With PBE, we obtain for Li2TaNbO6 in R3 (remark: doubtful: it includes the strain energy of another functional's geometry) a LiTaO3–LiNbO3 mixing energy (R3c endmembers as reference) of 2.853 meV per atom.